Al0.25Ga0.75N(0001)–Al2O3 interface structure, O atom (bonded to 2 Al at 1.84 to 1.87 Å and 1 Ga at 1.85 Å; 3.0 Å from the defect's centre; 0.8 Å into the amorphous Al2O3 from the interface at the Ga face (0001) of Al0.25Ga0.75N) at a Ga dangling bond (backed by three N) with added OH (charge 0; 0.3 Å into the amorphous Al2O3 from the interface at the Ga face (0001) of Al0.25Ga0.75N) in a stack by r2SCAN ΔSCF on HSE06 geometries (remark: atoms' shifts narrowly missed their lab check; one small model of the interface; the glass has partly ordered) -> O 1s core-level shift (CLS) referenced to the same atom in the defect-free cell -0.34 eV
amorphous In-Ga-Zn oxide (In:Ga:Zn = 1:3:6), O atom (bonded to 1 In and 3 Zn at 1.92 to 2.13 Å), defect-free, quenched sample 5 by r2SCAN meta-GGA (remark: such values missed their lab check; a learned potential made the glass) -> C_Q (e²qQ/h) of ¹⁷O -1.84 MHz, asymmetry parameter η of the electric field gradient tensor 0.72
anatase-phase TiO2 with 1 Ti replaced by Sc and 1 O replaced by Cl in a cell of 16 formula units, lowest arrangement found, stress-free, space group Pm, the ideal anatase cell's axes a ≤ b by DFT-LDA (remark: the same calculation in PBEsol on the r2SCAN+rVV10 structure missed its lab check) -> high-frequency dielectric constant along a 6.68, relative permittivity at optical frequencies for E ∥ b 6.59, high-frequency dielectric constant along c 6.17
the aqueous equilibrium [Ca(C2H5O7P2)(H2O)6]⁻ ⇌ [Ca(C2H4O7P2)(H2O)5]²⁻ + H2O + H⁺, ligand, in any protonation state: 1-hydroxyethane-1,1-diphosphonate by ωB97M-V/SMD//B3LYP-D4 with 12 explicit outer waters (remark: this method missed its lab check; the method's mean absolute error on like measurements is 1.6 log units) -> ionisation constant pKa at 25 °C 9.4, standard Gibbs free energy of reaction at 25 °C 53.6 kJ/mol
H interface diffusion at the Cu(111) ∥ α-quartz SiO2(0001) CSL interface (O-terminated), matched at 4:1 surface cells, rotated by 0°, SiO2 strained by 2.8% and 2.8% by DFT (PBEsol) (remark: the same calculation in r2SCAN missed its lab check; an idealized interface) -> substitutional H energy relative to the most stable H site there 0.00 eV, ΔE(H_i) relative to the most stable H state there 0.28 eV
copper (Fm-3m), Bi impurity on the (100) surface, unreconstructed, with the step along [011], on the vicinal (9 -1 1) surface with terraces 11.4 Å wide, one Bi per 7.6 Å of step by DFT (PBEsol) (remark: the same calculation in r2SCAN+rVV10 missed its lab check) -> step-edge binding energy Eb (most favourable terrace site to most favourable step site, positive for attraction to the step) 0.16 eV, change in step formation energy per unit length when Bi moves from a terrace site to a step site -22 meV/Å, log10 of the step-to-terrace site occupancy ratio (most stable site of each, dilute Boltzmann estimate at 25 °C) 2.8, log10 of the step-to-terrace site occupancy ratio (most stable site of each, dilute Boltzmann estimate at 200 °C) 1.7, log10 of the step-to-terrace site occupancy ratio (most stable site of each, dilute Boltzmann estimate at 400 °C) 1.2
ZrCl4 on zinc-blende ZnS(110) with one H2S per top Zn, two thirds molecular and one third as SH + H, coverage 0.82 per nm², intact by r2SCAN+rVV10 (remark: at best metastable, as a reacted form is lower in r2SCAN+rVV10) -> deformation energy of the surface 0.16 eV, energy cost of distorting the adsorbate from its free geometry to its adsorbed geometry 0.39 eV, interaction term of the adsorption energy, with adsorbate and surface in their deformed geometries -1.51 eV, dispersion component of the adsorption energy from the nonlocal correlation functional -0.37 eV, change in zero-point vibrational energy on adsorption 0.02 eV, highest harmonic wavenumber of the adsorbate 395 cm-1
dissociation of adsorbed Ir(cyclo[C(CH2)CHCHCHCH]) into Ir* and cyclo[C(CH2)CHCHCHCH]* on Ir(211) by harmonic transition-state theory on RPBE//rev-vdW-DF2 (remark: an adsorbate's ring lies on the surface, and has nearly left its metal) -> base-10 logarithm of the forward reaction rate constant in s⁻¹ at 200 °C 0.8, base-10 logarithm of the forward reaction rate constant in s⁻¹ at 300 °C 3.0, base-10 logarithm of the forward reaction rate constant in s⁻¹ at 400 °C 4.5
wurtzite gallium mononitride (P6_3mc), Mn at the Ga position adjacent to Li at the Ga position (MnGa–LiGa), charge 0, spin 1, about Cs symmetry, nucleus: Ga with 4 N at 1.92 to 2.00 Å, 3.18 Å from the atom with the most spin, mean of 2 alike by r2SCAN on HSE06 geometries -> ⁶⁹Ga quadrupole coupling constant 24.4 MHz, spin-up minus spin-down electron count in the atom's Voronoi cell 0.012 electrons
α-cristobalite SiO2(101) slab bearing 4.9 single silanols (≡Si-OH) per square nanometer of surface, band of the antisymmetric C-H stretch of CH3 bonded to Al (4 modes per cell) at the reacting site after the step O-SiMe3* + AlMe3 → O-AlMe2* + SiMe4 (earlier: SiMe3(NMe2) binds at O-H and loses NMe2 as HNMe2), 1.6 nm² cell by r2SCAN+rVV10 (remark: such values missed their lab check in r2SCAN+rVV10; the product may have lower forms) -> ω_harm (lowest mode of the band) 3051 cm-1, maximum harmonic wavenumber among the band's modes 3068 cm-1
sp²-bonded a-BN, reaction B-N + H2S → B-SH + H-N of one molecule with one B-N bond, at one 1.41 Å bond picked for a low transition state, with the attacked B bonded to 3 N, and the leaving N to 3 B at angles of 112° and 123° to the bond by transition-state theory on r2SCAN+rVV10 (remark: not checked against measurements; the glass is a bond-switching model; other bonds change too; the highest of 2 saddles; rough, as the saddle's unstable mode wasn't resolved; the attacked bond doesn't fully break; no tunnelling or back reaction) -> lg A at 25 °C (prefactor A in s⁻¹, incl. ZPVE contribution) 9.7, base-10 logarithm of the unimolecular rate constant in s⁻¹ for reaction of the pre-reactive complex at 400 °C 4.7, log₁₀ k_eff (effective rate per bond in s⁻¹, equilibrium with 1 bar gas, 400 °C) 0.8, lg A at 400 °C (prefactor A in s⁻¹, incl. ZPVE contribution) 10.3, base-10 logarithm of the unimolecular rate constant in s⁻¹ for reaction of the pre-reactive complex at 900 °C 7.3, log₁₀ k_eff (effective rate per bond in s⁻¹, equilibrium with 1 bar gas, 900 °C) 2.3
gas-phase dissociative ionization e⁻ + ScH(NEtMe)2 → Sc(NEtMe)2⁺ (rearranged) + H + 2 e⁻ by B2GP-PLYP-D3(BJ)//ωB97X-D3(BJ) (remark: not checked against measurements) -> thermochemical onset at 0 K 7.88 eV